Calculated properties

monoclinic ZrO2 in P21/c, Cl on O's site next to F on O's site, charge -1, spin 1/2, on the O site with 3 Zr at a mean 2.09 Å and the O site with 3 Zr at a mean 2.09 Å, about C1 symmetry, nucleus: Zr with 7 O at 2.06 to 2.29 Å, 3.26 Å from the atom with the most spin / HSE06 (remark: hardly checked against measurements for such a metal; this charge is never the stable one; much of the isotropic part may be the PAW potential's error; the isotropic part is numerically unsure by about 3 MHz; the orbital term is left out, and may be large; the isotropic part lacks core polarization) / principal ⁹¹Zr hyperfine value (smallest in size): 11.7 MHz / principal ⁹¹Zr hyperfine value (middle in size): 16.4 MHz / principal ⁹¹Zr hyperfine value (largest in size): 20.4 MHz